Simulation summary

monoclinic Ca<sub>3</sub>Si<sub>2</sub>N<sub>2</sub> (No. 11); r2SCAN; C44 39.1 GPa; C55 42.9 GPa; C66 28.4 GPa; C15 -3.7 GPa; C25 -1.3 GPa; C35 -3.1 GPa
Sr2Rh5Si4 (Fmmm); r2SCAN; C44 62.3 GPa; C55 83.4 GPa; C66 41.3 GPa
Cs3HSe2O8 (C2/c); r2SCAN; C11 31.2 GPa; C12 11.7 GPa; C13 15.6 GPa; C22 32.9 GPa; C23 18.0 GPa; C33 36.7 GPa
orthorhombic Ta-Nb compound Ta<sub>7</sub>Nb<sub>5</sub> (No. 65); r2SCAN; C11 265 GPa; C12 155 GPa; C13 151 GPa; C22 264 GPa; C23 155 GPa; C33 267 GPa
orthorhombic lanthanum iron nickel silicide La<sub>2</sub>FeNiSi<sub>4</sub> (No. 38); r2SCAN; C11 191 GPa; C12 63.4 GPa; C13 72.2 GPa; C22 178 GPa; C23 66.8 GPa; C33 166 GPa
tetragonal Y-Sc-Cu compound YSc<sub>2</sub>Cu<sub>3</sub> (No. 123); r2SCAN; C11 136 GPa; C12 64.2 GPa; C13 63.3 GPa; C33 139 GPa; C44 41.6 GPa; C66 47.9 GPa
monoclinic NaFe<sub>3</sub>S<sub>2</sub>O<sub>14</sub>H<sub>6</sub> (No. 5); r2SCAN+U; C46 4.1 GPa
Zr2NiPt (Amm2); r2SCAN; C44 20.2 GPa; C55 83.7 GPa; C66 82.5 GPa
tetragonal Y-Pt-Bi compound Y<sub>5</sub>Pt<sub>2</sub>Bi (No. 140); r2SCAN; C11 95.3 GPa; C12 54.1 GPa; C13 60.6 GPa; C33 75.7 GPa; C44 37.4 GPa; C66 28.3 GPa
monoclinic CsVO<sub>5</sub>Se (No. 4); r2SCAN; C44 17.8 GPa; C55 13.1 GPa; C66 11.7 GPa; C15 3.7 GPa; C25 -2.1 GPa; C35 1.4 GPa
luneburgite Mg<sub>3</sub>[BPO<sub>4</sub>(OH)<sub>3</sub>]<sub>2</sub>·6H<sub>2</sub>O; r2SCAN+rVV10; C45 4.6 GPa; C46 4.4 GPa; C56 -1.7 GPa
tetragonal KLu(C<sub>2</sub>O<sub>4</sub>)<sub>2</sub>·4H<sub>2</sub>O (No. 88); r2SCAN+rVV10; C16 3.7 GPa
monoclinic NiSbP<sub>2</sub>O<sub>8</sub> (No. 11); r2SCAN+U; C11 118 GPa; C12 35.8 GPa; C13 25.5 GPa; C22 110 GPa; C23 20.6 GPa; C33 117 GPa
σ-Ni<sub>2</sub>P<sub>2</sub>O<sub>7</sub>; r2SCAN+U; C46 -13.7 GPa
monoclinic strontium calcium oxide SrCa<sub>5</sub>O<sub>6</sub> (No. 12); r2SCAN; C44 78.2 GPa; C55 79.0 GPa; C66 75.4 GPa; C15 -3.8 GPa; C25 3.2 GPa; C35 -0.4 GPa
monoclinic BaI<sub>2</sub>O<sub>6</sub> (No. 15); r2SCAN; C46 -4.2 GPa
rhombohedral Hf-Pt-Al compound Hf<sub>2</sub>PtAl<sub>3</sub> (No. 166); r2SCAN; C11 279 GPa; C12 80.3 GPa; C13 93.1 GPa; C33 300 GPa; C44 104 GPa; C14 0.8 GPa
LaMg2ZnP3 (P63/mmc); r2SCAN; C11 138 GPa; C12 40.3 GPa; C13 33.2 GPa; C33 124 GPa; C44 28.3 GPa
monoclinic strontium uranium nitride Sr<sub>3</sub>UN<sub>4</sub> (No. 13); r2SCAN; C44 54.6 GPa; C55 60.8 GPa; C66 48.2 GPa; C15 19.9 GPa; C25 -17.8 GPa; C35 7.9 GPa
Ti6C5O (C2/m); r2SCAN; C46 2.4 GPa
orthorhombic Sr<sub>2</sub>BN<sub>2</sub>Cl (No. 62); r2SCAN; C11 81.2 GPa; C12 37.7 GPa; C13 54.1 GPa; C22 84.7 GPa; C23 39.4 GPa; C33 86.9 GPa
MgAu5 (C2/m); r2SCAN; C44 24.0 GPa; C55 20.3 GPa; C66 27.8 GPa; C15 8.7 GPa; C25 -7.1 GPa; C35 -1.4 GPa
Cd2Ge2As3P (C2); r2SCAN+rVV10; C46 0.6 GPa
rhombohedral rubidium erbium sulfide RbErS<sub>2</sub> (No. 166); r2SCAN+rVV10; C11 98.8 GPa; C12 26.3 GPa; C13 28.7 GPa; C33 91.6 GPa; C44 31.7 GPa; C14 12.1 GPa